crystal; symmetry; functional; c-axis resistivity–mean free path product [10⁻¹⁶ Ω m²]
MgGa2; R-3m; DFT (PBEsol); 12.10